Simulation summary

* Nb$_{4}$CuGaC$_{2}$(11$\bar{2}$0) surface in P$\bar{6}$m2, 6.2 Å thick layer: GGA-PBEsol density of states within about 0.2 eV of the Fermi level 0.618 states/eV per atom
* HfTaSnSe$_{6}$ in Cm, 2D slab, 2-layer stack: TM density of states within about 0.2 eV of the Fermi level 0.241 states/eV per atom
* Mg$_{4}$Au$_{2}$In in R$\bar{3}$m: r²SCAN-L density of states within about 0.2 eV of the Fermi level 0.355 states/eV per atom
* Pd$_{4}$Au$_{3}$ in Immm: HISS density of states within about 0.2 eV of the Fermi level 0.469 states/eV per atom
* YRuSn$_{3}$ in I4mm: r²SCAN density of states within about 0.2 eV of the Fermi level 0.377 states/eV per atom
* VWSn(101) surface in I4/mmm, 9.4 Å thick layer: HSE density of states within about 0.2 eV of the Fermi level 0.611 states/eV per atom
* Pt$_{5}$Au(110) surface in P4/mmm, 5.9 Å thick layer: r²SCAN+SOC (remark: doubtful) density of states within about 0.2 eV of the Fermi level 1.378 states/eV per atom
* ScAuIn(11$\bar{2}$0) surface in P$\bar{6}$m2, 9.3 Å thick layer: LDA density of states within about 0.2 eV of the Fermi level 1.095 states/eV per atom
* CoAg2Cu in R3m: r²SCAN density of states within about 0.2 eV of the Fermi level 0.459 states/eV per atom, mean Fermi velocity 6.036 10⁵ m/s, spin polarisation near the Fermi level -41.24 %, largest spin moment on one atom 2.065 μB
* HfTiN$_{2}$(010) surface in Pmmn, 4.4 Å thick layer: WC density of states within about 0.2 eV of the Fermi level 0.458 states/eV per atom
* HfZr$_{3}$N$_{2}$(010) surface in Amm2, 15.2 Å thick layer: r²SCAN+SOC density of states within about 0.2 eV of the Fermi level 0.578 states/eV per atom
* FeCoSi, (010) film, about 7 Å thick, with Hf for the outermost Co: HSE density of states within about 0.2 eV of the Fermi level 0.400 states/eV per atom, spin polarisation near the Fermi level -9.45 %, largest spin moment on one atom 2.971 μB
* CaNiPN(100) surface in P4/nmm, 10.9 Å thick layer: WC density of states within about 0.2 eV of the Fermi level 0.375 states/eV per atom
* Ir2Pt in I4/mmm, (100) surface, 5.5 Å film: HSE density of states within about 0.2 eV of the Fermi level 0.873 states/eV per atom
* RhAu$_{2}$Zn$_{3}$(110) surface in P4/mmm, 4.3 Å thick layer: r²SCAN (remark: doubtful) density of states within about 0.2 eV of the Fermi level 0.517 states/eV per atom
* Ta$_{3}$MnRu$_{2}$(110) surface in P4/mmm, 4.3 Å thick layer: r²SCAN density of states within about 0.2 eV of the Fermi level 0.688 states/eV per atom
* Nb$_{5}$In$_{2}$ in C2/m: r²SCAN+SOC density of states within about 0.2 eV of the Fermi level 0.838 states/eV per atom
* ScNiCu(110) surface in I4mm, 11.3 Å thick layer: HLE17 density of states within about 0.2 eV of the Fermi level 0.645 states/eV per atom
* Ag$_{4}$Cu$_{5}$(001) surface in P$\bar{1}$, 17.5 Å thick layer: r²SCAN+rVV10 density of states within about 0.2 eV of the Fermi level 0.288 states/eV per atom
* TaFeB$_{4}$(11$\bar{2}$0) surface in P6/mmm, 9.3 Å thick layer: GGA-PBEsol density of states within about 0.2 eV of the Fermi level 0.510 states/eV per atom
* Fe8Ir in I4/mmm: N12 density of states within about 0.2 eV of the Fermi level 0.831 states/eV per atom, spin polarisation near the Fermi level 15.39 %, largest spin moment on one atom 2.491 μB
* MgTaPt$_{2}$, slab cut parallel to the (110) plane, approximately 12 Å thick: HSE density of states within about 0.2 eV of the Fermi level 0.467 states/eV per atom
* Pd$_{7}$AlGe$_{2}$(100) surface in I4/mmm, 6.0 Å thick layer: r²SCAN+D3(BJ)-ATM density of states within about 0.2 eV of the Fermi level 0.380 states/eV per atom
* Hf$_{2}$Ni$_{2}$Ga, slab cut parallel to the (101) plane, thickness t ≈ 12 Å (ordered-cell indices), Fe substitution at the outermost Ni sites: HSE density of states within about 0.2 eV of the Fermi level 0.464 states/eV per atom, spin polarisation near the Fermi level 1.43 %, largest spin moment on one atom 2.786 μB